DFT results

- Mg7Si8O22(O2) (C2/m): r2SCAN bulk over shear modulus 1.89, longitudinal sound speed 7.43 km/s, transverse sound speed 4.14 km/s, mean sound speed 4.61 km/s, Debye temperature 606 K, minimum lattice thermal conductivity 1.7 W/(m K)
- Hf5Ru3 (P4/mmm): r2SCAN (remark: metallic, and in good metals electrons carry most of the heat) bulk over shear modulus 1.94, longitudinal sound speed 4.57 km/s, transverse sound speed 2.53 km/s, mean sound speed 2.82 km/s, Debye temperature 320 K, minimum lattice thermal conductivity 0.78 W/(m K)